With r²SCAN, we obtain for tetragonal W2Si in No. 140 a K0 of 299 GPa. Calculations on the (100) surface of LiAg3O2 in Ibam with r²SCAN yield a specific surface energy of 0.8 J m⁻². With r²SCAN, we obtain for tetragonal BaY2O2 in No. 139 a K0 of 35 GPa. Calculations on rhombohedral magnesium cyanamide (MgCN2) in No. 166 with r2SCAN+rVV10 yield a magnetic moment per atom of 0.0 Bohr magnetons per atom. Calculations on monoclinic Zr2Se3 in No. 12 with r2SCAN+rVV10 yield an average discharge voltage to a 0.05 V cutoff vs. Li metal of 0.80 V, a capacity for lithium uptake on discharge to 0.05 V of 383 mAh/g and a volume change on Li uptake down to 0.05 V of 80 %. With r2SCAN+rVV10, we obtain for SeS7 in C2/c a volumetric mass density of 2.44 g/cm3, an E_compound − E_competing phases of 12 meV atom⁻¹ and an energy of cohesion of 3.00 eV/atom. With r²SCAN, we obtain for hexagonal YRh3 in No. 194 a theoretical electronic band gap of 0.0 eV. Measurements on it find a band gap of 0 eV (CeNi3 type, a metal, no gap). With HSE, we obtain for Ba3Sr4O7 in Immm a theoretical minimum direct band gap of 3.86 eV, a volumetric mass density of 5.49 g/cm3 and an E_compound − E_competing phases of 34 meV atom⁻¹.